Calculated properties

[PBEsol on HSE06 geometries] wurtzite GaN (space group No. 186), pair made of a Li substitutional on Ga and a Fe substitutional on Ga (Li_Ga–Fe_Ga), charge +1, spin 3, about Cs symmetry, nucleus: N with 3 Ga at 1.95 to 1.96 Å and 1 Li at 2.20 Å, 3.85 Å from the atom with the most spin, mean of 2 alike (remark: may be spin-contaminated; not a gapped ground state in this method): ¹⁴N Fermi contact hyperfine constant = 2.17 MHz, ¹⁴N anisotropic hyperfine constant b (A∥ = a + 2b) = 3.43 MHz, ¹⁴N nuclear quadrupole coupling constant = 1.44 MHz, spin density integrated over the atom's Voronoi cell = 0.469 electrons